First-principles data

[DFT (r2SCAN)] CoSc₂VN₄ (Cmcm, orthorhombic): net magnetic moment = 0.07 μB per atom
[DFT (r2SCAN)] wurtzite mercuric selenide: net magnetic moment = 0.00 μB per atom